crystal  symmetry  functional  result  measured
Tm₃ScO₆  R3  r2SCAN  volumetric mass density 8.18 g/cm³  -
RbBrCl2  Pa-3  r2SCAN  volumetric mass density 2.89 g/cm³; energy relative to the most stable decomposition products -64 meV atom⁻¹; cohesion energy 2.40 eV/atom  -
Zn₂GeON₂  Cmc2₁  r2SCAN  volumetric mass density 5.97 g/cm³; energy relative to the most stable decomposition products 18 meV atom⁻¹; cohesion energy 3.96 eV/atom  -
PSF₃ (thiophosphoryl fluoride)  P3̄m1  r²SCAN+D4  volumetric mass density 1.86 g/cm³; energy relative to the most stable decomposition products 14 meV atom⁻¹  -
Cu₆I₅Br  P3m1  r²SCAN+D3  volumetric mass density 5.97 g/cm³; energy relative to the most stable decomposition products 7 meV atom⁻¹  -
fcc scandium dihydride  -  PBE  volumetric mass density 2.87 g/cm³; energy relative to the most stable decomposition products -31 meV atom⁻¹; cohesion energy 3.56 eV/atom; DOS at the Fermi level 0.24 per eV per atom  density = 2.851 g/cm³ (CaF2 type, 298 K)
LiMn₂O₄ (lithium manganese oxide)  P3̄m1  r²SCAN+U  volumetric mass density 4.41 g/cm³  LiMn2O4 (Fd-3m): density = 4.32 g/cm³
WOs₃B  P6₃/mmc  r2SCAN  volumetric mass density 19.54 g/cm³; energy relative to the most stable decomposition products 251 meV atom⁻¹; cohesion energy 7.60 eV/atom; DOS at the Fermi level 0.46 per eV per atom  -
ThTeCl₂  Cmc2₁  r²SCAN+rVV10  volumetric mass density 5.88 g/cm³; energy relative to the most stable decomposition products 69 meV atom⁻¹; cohesion energy 4.95 eV/atom  -
rock-salt SrO  Fm-3m  r2SCAN  volumetric mass density 5.01 g/cm³; energy relative to the most stable decomposition products -830 meV atom⁻¹; cohesion energy 5.29 eV/atom  density = 4.99 g/cm³ (rock salt, 300 K, X-ray density), cohesive energy = 240.9 kcal/mol (experimental atomization energy per formula unit)
Li₃LuP₂  P3̄m1  r2SCAN  volumetric mass density 4.61 g/cm³; cohesion energy 3.74 eV/atom  -
CrBN₂  R3̄m  r2SCAN  volumetric mass density 3.83 g/cm³; cohesion energy 5.61 eV/atom  -
TaW₆Ge  I4/mcm  r2SCAN  volumetric mass density 17.44 g/cm³; energy relative to the most stable decomposition products 291 meV atom⁻¹; cohesion energy 7.25 eV/atom; DOS at the Fermi level 0.47 per eV per atom  -
UAuSi  P-6m2  r2SCAN  volumetric mass density 12.04 g/cm³; energy relative to the most stable decomposition products -22 meV atom⁻¹; cohesion energy 5.01 eV/atom; DOS at the Fermi level 0.75 per eV per atom  -
NaIO4  P21212  r2SCAN  volumetric mass density 4.73 g/cm³; energy relative to the most stable decomposition products 231 meV atom⁻¹; cohesion energy 2.85 eV/atom  NaIO4 (I41/a): density = 4.17 g/cm³
CsRbZrF₆  P3m1  r2SCAN  volumetric mass density 4.22 g/cm³; cohesion energy 5.06 eV/atom  -
CrF₂ (chromium(II) fluoride)  C2/m  PBE  volumetric mass density 3.67 g/cm³; energy relative to the most stable decomposition products 129 meV atom⁻¹; cohesion energy 4.37 eV/atom  CrF2 (P21/c): density = 3.79 g/cm³ (298 K), cohesive energy = 4.75 eV per atom (heats of formation)
cesium tin(IV) iodide double perovskite  -  r²SCAN+rVV10  volumetric mass density 4.83 g/cm³; energy relative to the most stable decomposition products -33 meV atom⁻¹; cohesion energy 2.58 eV/atom  -
SrCaFeF₆  Imm2  r2SCAN  volumetric mass density 4.11 g/cm³; energy relative to the most stable decomposition products 82 meV atom⁻¹; cohesion energy 5.07 eV/atom  -
CoNi₂H₂  P3̄m1  r2SCAN  volumetric mass density 8.31 g/cm³; energy relative to the most stable decomposition products 90 meV atom⁻¹; cohesion energy 3.67 eV/atom; DOS at the Fermi level 0.86 per eV per atom  -
FeNbI₆  Cm  r²SCAN+U  volumetric mass density 4.87 g/cm³; energy relative to the most stable decomposition products 61 meV atom⁻¹  -
V₁₁Ga₂Al₃  Cmm2  PBE  volumetric mass density 5.82 g/cm³; energy relative to the most stable decomposition products 20 meV atom⁻¹; cohesion energy 4.84 eV/atom; DOS at the Fermi level 1.53 per eV per atom  -
KLi₂DyI₆  R3  r²SCAN+rVV10  volumetric mass density 4.37 g/cm³  -
LaSeCl  P-62m  PBE  volumetric mass density 5.19 g/cm³; energy relative to the most stable decomposition products 143 meV atom⁻¹; cohesion energy 4.85 eV/atom  -
Li₇Si₂B₂  R3̄m  PBE  volumetric mass density 1.49 g/cm³; energy relative to the most stable decomposition products 70 meV atom⁻¹; cohesion energy 3.17 eV/atom; DOS at the Fermi level 0.10 per eV per atom  -
ScTi3N5  Cm  r2SCAN  volumetric mass density 4.18 g/cm³; cohesion energy 6.40 eV/atom  -
SrAs₂O₆  P3̄1m  r²SCAN+rVV10  volumetric mass density 4.99 g/cm³; energy relative to the most stable decomposition products -97 meV atom⁻¹; cohesion energy 4.79 eV/atom  -
Pd₂InTe₄  C2/m  r²SCAN+rVV10  volumetric mass density 7.24 g/cm³; energy relative to the most stable decomposition products 133 meV atom⁻¹; cohesion energy 3.34 eV/atom; DOS at the Fermi level 0.50 per eV per atom  -
Y₃Rh₈B₆  Fmmm  r2SCAN  volumetric mass density 8.48 g/cm³; energy relative to the most stable decomposition products -4 meV atom⁻¹; cohesion energy 6.26 eV/atom; DOS at the Fermi level 0.24 per eV per atom  -
Cr₂Ga₃  P4/m  r2SCAN  volumetric mass density 7.01 g/cm³; cohesion energy 3.13 eV/atom; DOS at the Fermi level 0.551 per eV per atom  -
RbLuSe₂  R3̄m  r2SCAN  volumetric mass density 5.90 g/cm³; energy relative to the most stable decomposition products -177 meV atom⁻¹; cohesion energy 4.49 eV/atom  -
CsCrCl3  C2/c  r²SCAN+rVV10  volumetric mass density 3.57 g/cm³; cohesion energy 3.58 eV/atom  -